Computed values

Crystal & Space group & Functional & Result \\
\hline
Mg$_2$VI$_6$ & P$\bar{3}$1m, #162 & hybrid DFT (HSE06) & calculated least direct gap 4.02 eV; calculated band gap with spin-orbit coupling 3.93 eV \\
KLiThSe$_3$ & Cmcm, #63 & r2SCAN+rVV10 & formation energy -1.79 eV per atom \\
CdMn$_2$SnO$_6$ & R3, #146 & r2SCAN+U & hole mass (in the ab plane) 1.1 m_e; hole mass (along c) 1.2 m_e \\
LaCu$_5$Ga$_2$ & Immm, #71 & DFT (r2SCAN) & electrons per atom (filled shells, Ga 4s) 1.3; band centre from the Fermi level (filled shells, Ga 4s) -6.58 eV; electrons per atom (filled shells, Ga 4p) 2.6; band centre from the Fermi level (filled shells, Ga 4p) -2.75 eV \\
Cu$_2$WTe$_4$ & I$\bar{4}$2m, #121 & r2SCAN+rVV10 & formation energy -0.06 eV per atom \\
Pb$_4$PoS$_3$ & Amm2, #38 & r2SCAN+rVV10 & volume 29.0 Å³ per atom \\
TiFeNiIr & Pmmm, #47 & DFT (r2SCAN) & shear modulus 94.1 GPa; Young's modulus 246 GPa; Poisson ratio 0.31; density 11.4 g/cm³; hydrostatic bulk modulus 210 GPa; universal anisotropy index 0.73 \\
SrGe$_3$ & I4/mmm, #139 & DFT (r2SCAN) & mean Bader charge (Sr) 1.36 e; mean Bader charge (Ge) -0.45 e \\